r2SCAN run on UCm2N4 (Pbam) finished: theoretical band-gap energy (incl. SOC) = 1.06 eV
r2SCAN+rVV10 run on C6H5IN2O2 (P-1) finished: mh* at 14° from [111] = 4.8 m₀, mh* at 23° from [1−1−1] = 8.3 m₀, mh* at 8° from [01−1] = 12 m₀
r2SCAN+rVV10 run on Ag2Cd3Cl8 (C2/m) finished: principal EFG component Vzz at the Ag site = 10.3 ×10²¹ V/m², EFG asymmetry (Ag) = 0.07
r2SCAN run on ThNH (F-43m) finished: average Th Bader charge = 2.43 e, average N Bader charge = -1.77 e, average H Bader charge = -0.65 e
r2SCAN run on Sr8Co3N8 (C2/m) finished: Weiss constant θ = -69 K
r2SCAN shifted to the HSE06 gap run on NaCd2ScF8 (Cmmm) finished: static index of refraction (electronic only) = 1.48, ε∞ = 2.18, 589 nm refractive index = 1.49, birefringence Δn at long wavelengths = 0.035, birefringence value (Δn) at λ = 589 nm = 0.036, Abbe number (νd) = 72
r2SCAN run on ScCu5Sn2 (P4/mmm) finished: bare conduction-electron plasma energy Ep = 4.83 eV, minimum unscreened ħω_p over polarizations = 4.50 eV, lowest plasmon energy = 13.76 eV, quasi-static Q_LSPR (−ε1/ε2) at 633 nm = 0.40, absorptance averaged over the solar spectrum in the opaque limit = 37 %, daylight transmission at 10 nm thickness = 21 %
r2SCAN run on Sc3PdGa3Ge2 (P-62m) finished: magnitude of e²qQ/h at the Pd site = 3.39 MHz, highest Pd NQR frequency = 1.02 MHz, principal EFG component Vzz at the Ga site = -6.09 ×10²¹ V/m², EFG asymmetry (Ga) = 0.14, magnitude of e²qQ/h at the Ga site = 25.2 MHz, highest Ga NQR frequency = 12.6 MHz
r2SCAN run on Ag2AuZn2 (Immm) finished: bare conduction-electron plasma energy Ep = 7.90 eV, minimum unscreened ħω_p over polarizations = 7.04 eV, quasi-static Q_LSPR (−ε1/ε2) at 633 nm = 1.3, absorptance averaged over the solar spectrum in the opaque limit = 21 %, daylight transmission at 10 nm thickness = 28 %, bandwidth of hyperbolic dispersion = 0.00 eV
r2SCAN+rVV10 run on La4RuBi2 (I4/mmm) finished: ε″ (interband, 0.5 eV) = 37, ε″ (interband, 0.75 eV) = 25, ε″ (interband, 1 eV) = 18, ε″ (interband, 1.25 eV) = 12, ε″ (interband, 1.5 eV) = 11, ε″ (interband, 2 eV) = 12
r2SCAN run on VPt9Ga2 (P4/mmm) finished: d ln μ/d ln V of the magnetic moment μ = 1.92, bulk modulus = 243 GPa
HSE06 run on AgBi2O4 (P4/ncc) finished: theoretical minimum vertical gap between the valence and conduction bands = 1.89 eV, theoretical band-gap energy (incl. SOC) = 1.76 eV
r2SCAN run on GdMgPd (P-62m) finished: magnitude of e²qQ/h at the Mg site = 2.06 MHz, highest Mg NQR frequency = 0.569 MHz
r2SCAN run on Sr4Sn2N (I41/amd) finished: volumetric mass density = 4.84 g/cm3
r2SCAN run on Y2RhAu (P4/mmm) finished: Y–Au nearest-neighbor distance = 3.03 angstrom, Y–Rh nearest-neighbor distance = 3.03 angstrom
HSE06 run on C4H14MgN2O10P2 (P21) finished: theoretical minimum vertical gap between the valence and conduction bands = 5.71 eV, theoretical band-gap energy (incl. SOC) = 5.71 eV